First-principles data

compound & symmetry & case & functional & remark & E$_{int}$ − E$_{min}$, with E$_{int}$ for the true interstitial and E$_{min}$ for the lowest-energy form, on a host site [eV] \\
\hline
TiSi & Pnma & Nb migration by the interstitial mechanism, axes b < c < a & PBEsol on r2SCAN geometries & not checked against measurements & 0.72 \\